Calculated properties

| compound | space group | system | theory | remark | result |
|---|---|---|---|---|---|
| amorphous gallium zinc oxide with an atomic Ga:Zn ratio of 2:1 | - | O atom (neighbours Ga at 1.81 Å (which has 4 O), Ga at 1.85 Å (4 O), Zn at 2.00 Å (4 O)), defect-free, quenched sample 7, 1 eV broadening, energy scale calibrated to ZnO's measured peak | r²SCAN with a full core hole | such values missed their lab check; a learned potential made the glass | O K-edge onset energy (σ = 0.25 Mb) 532.58 eV; E_centroid (O K-edge XAS, 528–548 eV) 538.73 eV; O K-edge XAS peak position (1st of 2 peaks) 535.0 eV; photon energy of O K-edge absorption peak 2 of 2 545.8 eV |
| antipolar orthorhombic (Pbca) HfO2 with Sr on 6.25% of the cation sites and Nb on 12.5% of the cation sites | - | stress-free, one quasi-random Hf26Nb4Sr2O64 cell | r²SCAN+rVV10 | - | CN_eff(Nb) 6.4; mean bond length around Nb 2.040 Å; CN_eff(Hf) 6.7; mean bond length around Hf 2.133 Å; CN_eff(Sr) 6.8; mean bond length around Sr 2.385 Å |
| bare Ir(111) surface | - | ordered monolayer of the alcohol C10H5F17O (R-OH → RO* + ½ H2, R = 1H,1H,2H,2H-perfluorodecyl), 2.62 molecules per nm², 1 per cell | r²SCAN+rVV10 on rev-vdW-DF2 geometries | not checked against measurements | Φ_bare 5.65 eV |
| rutile tin(IV) oxide | - | Ag_{Sn} center, net spin 2 μB at charge -1 and 1 μB at charge -2 | HISS | such values missed their lab check | structural relaxation energy of the q = -1 state from the atomic positions of the q = -2 state 0.95 eV; Huang–Rhys factor S for relaxation in charge state -1 from the geometry of charge state -2 16; effective vibrational energy ħΩ of the charge -1 state along the -1/-2 configuration coordinate 52 meV; structural relaxation energy of the q = -2 state from the atomic positions of the q = -1 state 1.00 eV; Huang–Rhys factor S for relaxation in charge state -2 from the geometry of charge state -1 19; effective vibrational energy ħΩ of the charge -2 state along the -1/-2 configuration coordinate 48 meV |
| titanium substituted on an Si site at the coincidence interface of tetragonal WSi2(110) with Si-terminated 3C-polytype SiC(111) | - | one solute atom per 0.71 nm², matched at 4:9 surface cells, rotated by 0.2°, SiC strained by -1.7% and -2.5% | r2SCAN | this method missed its lab check; an idealized interface, with no sites tried inside the SiC | Δ(2γ_int) per solute atom in the Rice-Wang model, solute on the WSi2 fracture surface (negative = embrittling) 0.21 eV; areal change in work of separation caused by the solute (negative if embrittling), solute on the WSi2 fracture surface 0.05 J/m² |
| Cu substituting for Ni at the (111) twin boundary in MnP-type NiSi | - | substituting for Ni 1.3 Å from the boundary plane, one solute atom per 1.14 nm² | r2SCAN | not checked against measurements | energy of the segregated solute minus that of the solute on a substitutional site in bulk NiSi -0.29 eV |
| Ru(CO)4···HF precursor complex on the gas-phase oxidative-addition pathway to RuHF(CO)4 | - | singlet | r²SCAN-D4//ωB97X-D3(BJ) | not checked against measurements | ΔH_298 with respect to the isolated reactants -21.9 kJ/mol |
| amorphous Ga2O3 | - | Ga atom (with a share of the trapped electrons; neighbours O at 1.90, 1.91, 1.93 and 2.21 Å; nearest metal Ga at 2.48 Å; 1.76 Å from the defect) at an O vacancy with one H 2.6 Å away (charge -1; as H on metal; the missing O was bonded to 4 Ga; the metals nearest to the vacant site are Ga at 1.5 Å, Ga at 1.8 Å, Ga at 2.3 Å, Ga at 2.3 Å and Ga at 3.3 Å) | r²SCAN ΔSCF | not checked against measurements; a learned potential made the glass; metals trap two of the electrons; without the cell's charged background, about 0.2 eV higher per unit of positive charge | Ga 2p BE shift vs. mean Ga BE of the defect-free film -0.66 eV |
| the gas-phase abstraction MoH2(EtCp)2 + CH3 → MoH(EtCp)2 + CH4 | - | - | ωB97M-V//ωB97X-D3(BJ) | - | Eckart tunnelling factor κ at 100 °C for the highest TS 1; Eckart tunnelling factor κ at 200 °C for the highest TS 1; Eckart tunnelling factor κ at 300 °C for the highest TS 1; Eckart tunnelling factor κ at 400 °C for the highest TS 1 |
| tetragonal P42/nmc HfO2 with La substituting 6.25% of the cation sites and charge-compensating vacancies on 1.56% of the O sites | - | clamped to the polar phase's (111) plane at -1% biaxial strain, in its own lowest orientation, one quasi-random Hf30La2O63 cell | r2SCAN | the same calculation in r2SCAN+rVV10 missed its lab check; the tetragonal cell is distorted, and is tetragonal only on average | ΔE vs. polar Pca21 film 28.6 meV per formula unit |
| loss of NiPr2 from SeH(NiPr2) to give SeH in the gas phase | - | - | CCSD(T)//ωB97X-D3(BJ) | not checked against measurements | bond dissociation energy (BDE) at 0 K 1.95 eV |
| the reaction MoO2F2* → MoOF2* + O* on Mo(110) precovered with 10.7 Si per nm² | - | 1.12 nm² cell | harmonic transition-state theory on optB88-vdW//rev-vdW-DF2 | the same calculation in rev-vdW-DF2 missed its lab check on clean surfaces' barriers; the barrier may be too high, as the path starts above the reactants' lowest state; may be too fast, as any rise to the separated fragments isn't counted | log10 of the reactive uptake coefficient per gas-surface collision at T = 300 °C 0.0 |
| Hf2Si2O5N2 in non-crystalline form | - | one Ar atom, at one cell's bottleneck, in a ring of 3 Hf, 1 Si, 3 N and 1 O atoms, centred 2.22 Å from the nearest atom of the undisturbed glass, closest contact Ar to N 2.50 Å | r²SCAN on r²SCAN+rVV10 geometries | not checked against measurements; a learned potential made the glass | permeation activation energy EP (maximum along the most favorable pathway through the glass, measured from the free gas) 3.70 eV; energy barrier for diffusion along the easiest path through the glass (highest point minus lowest-energy site) 3.24 eV |
| amorphous In-Ga-Zn oxide (In:Ga:Zn = 1:4:1) | - | H atom (neighbours Zn at 1.73 Å (which has 3 O), Ga at 1.77 Å (4 O); nearest O at 2.51 and 2.59 Å) at an O vacancy holding two H (charge 0; as two H on metals; the missing O was bonded to 1 In, 1 Ga and 1 Zn; nearest metals Zn at 2.1 Å, Ga at 2.2 Å, In at 2.6 Å, Ga at 2.8 Å and Zn at 3.1 Å) | LAK on r²SCAN geometries | such values missed their lab check, which had only other elements; a learned potential made the glass | ²H quadrupolar coupling constant (C_Q) 0.070 MHz; quadrupole asymmetry parameter η 0.07 |
| hydroxylated (-111) surface of monoclinic ZrO2 with 4.5 bridging OH groups per nm² | - | C atom (bonded to 3 H and In; 3.5 Å above the adsorbate-free surface's top heavy atom) of intact adsorbed InMe3, coverage 0.75 per nm² | HSE06 ΔSCF on r²SCAN+rVV10 geometries | not checked against measurements; a bond of the surface opens | ΔBE(C 1s) vs. C bonded to 3 H and In in InMe3(g) -1.48 eV |
| rutile (titanium(IV) oxide) | - | Ir_{Ti} center, net spin 3 μB at charge +2 and 2 μB at charge +1 | HSE06 | depends on the cell's size; such barriers missed their lab check, and real ones can be far lower | Marcus activation energy for electron capture by the defect in charge state +2 0.72 eV |
| aqueous [V(H3SiO4)(H2O)5]²⁺ ion | - | octahedral, triplet, ligand bound by 1 O, protonated at O ×3; ligand, in any protonation state: silicate | ωB97M-V/SMD//B3LYP-D4 with no outer waters | - | IAO charge on V 1.52 e; IAO charge on the H3SiO4 ligand -0.42 e; mean IAO partial charge on the H₂O ligands 0.18 e; most positive H atomic charge (IAO) 0.451 e; unpaired spin population on the V atom 1.97 |
| polar Pca2₁ Hf0.5Zr0.5O2 containing Sr on 6.25% of cation sites together with compensating O-site vacancies on 3.12% of O sites | - | (001) film at +2% biaxial strain, one quasi-random Hf15Zr15Sr2O62 cell | r²SCAN+rVV10 | not checked against measurements | computed energy gap (counting any defect levels) 3.9 eV |
| diamond cubic Si | Fd-3m | Pt on Si's site next to interstitial C, net spin 1 μB at charge +1 and 0 μB at charge 0, in a metastable form at charge 0 | DD-r²SCAN + one-dimensional multiphonon theory with HSE06 coupling | the same atoms are lower as another defect; a lower electronic state was found; other routes probably dominate; such values missed their lab check badly, and real capture can be far faster | hole capture cross-section σp at 300 K via direct multiphonon emission, defect charge q = 0 before capture 9.6e-20 cm² |
| organosilicate glass (SiCOH) with one methyl group to each Si (modelled as Si22C22O33H66) | - | reaction Si-O + CH3OH → Si-OCH3 + H-O of one molecule with one Si-O bond, at one 1.64 Å bond picked for a low transition state, with the attacked Si bonded to 3 O and 1 C, and the leaving O to 2 Si at an angle of 127° to the bond, in the product | r²SCAN+rVV10 | the glass is a bond-switching model | Bader atomic charge Q of the attacked silicon centre 3.14 e; Bader charge on the leaving O atom -1.49 e; net Bader charge on the reacting molecule's O -1.38 e; Bader charge on the transferred H atom 0.65 e |
| a 3-atom Ti cluster on Rh(111) | - | lowest form found, unreacted with the surface | PBEsol | the same calculation in r2SCAN+rVV10 missed its lab check; rests on an intact structure that is metastable against reacting with the surface | energy cost of splitting off one atom as an isolated adatom -0.41 eV |
| CH3C(O)CHC(CH2)O elimination step Ru(CH3C(O)CHC(CH2)O)(acac)2* ⟶ Ru(acac)2* + CH3C(O)CHC(CH2)O* on a Ru(10-11) slab | - | acac: acetylacetonate | harmonic transition-state theory on rev-vdW-DF2 | this method missed its lab check on barriers | log10(k_rev/s⁻¹) at 300 °C, per site at unit coverages -2.6 |
| zircon-type hafnium(IV) silicate | - | La_{Hf}-H_{i} complex, in its lowest form at each charge | HSE06 | not checked against measurements | relaxation volume ΔV_rel of the 0 charge state 19.3 Å3; strain derivative of the formation energy in charge state 0 under tensile biaxial strain in the (001) plane -408 meV/%; lowest slope of formation energy vs. tensile strain among defect orientations, uniaxial stress along [100], charge 0 -230 meV/%; rate of change of the formation energy with uniaxial-stress tensile strain along [100], q = 0, highest value over orientations -158 meV/% |
| Co(CH3COCHCOCH3)2 on the Al/Co-terminated (110) facet of CoAl | - | acac: acetylacetonate | optB88-vdW//rev-vdW-DF2 | the same calculation in rev-vdW-DF2 missed its lab check; the program warned about an electronic state | adsorbate binding energy (negative = attractive) -3.06 eV |